At the DFT-r2SCAN level, Sr6TaS8 in Fm-3m shows an enthalpy of formation of -2.1 eV atom⁻¹.
At the DFT-r2SCAN level, Sn5Pb2Si3 in Imm2 ((001) biaxial strain, ε = +0.5%) shows a volume per atom of 31 Å³/atom.
At the DFT-r2SCAN level, Ag2InO4 in I41/a shows a volume per atom of 12 Å³/atom.
At the OFR2 level, Ca2IrGaO6 in C2/m shows a DOS near E_F (about ±0.2 eV) of 0.475 states/eV per atom, a spin polarisation in the vicinity of the Fermi level of -56.08 % and a maximum site-projected spin moment of 0.970 μB.
At the DFT-r2SCAN level, Fr2TeCl6 in Fm-3m shows a volume per atom of 34 Å³/atom.
At the PET-OMAD-S (machine-learned potential) level, Al2PAs in R3m ((10-10) biaxial strain, ε = -1.6%) shows an energy relative to the unstrained structure of 5.216 meV per atom and an average in-plane normal stress (+ tensile, − compressive) of -2.396 GPa.
According to DFT-PBEsol, Ba2Na4Sn2SeS5Te2 in Cm has a volume per atom of 27 Å³/atom.
According to DFT-PBEsol, Y3C2 in R-3m (at 5 GPa) has a theoretical bandgap energy of 0.0 eV.
According to optB88-vdW, VTaSiC3 in P3m1 has a DOS near E_F (about ±0.2 eV) of 0.472 states/eV per atom.
According to DFT-HSE06, K3Na2AuO2Te in P-4m2 ((001) biaxial strain, ε = -2%) has a theoretical bandgap energy of 2.7 eV.
According to DFT-PBEsol, PtPdGeSi in P4mm has a K_0 of 168 GPa.
At the r2SCAN-L level, FeSi2 (iron disilicide) in Fm-3m (shear strain of +3% between the [110] and [001] directions) shows a DOS near E_F (about ±0.2 eV) of 0.876 states/eV per atom, an average v_F of 3.998 10⁵ m/s, an energy relative to the unstrained structure of 1.392 meV per atom and a shear stress of 1.175 GPa.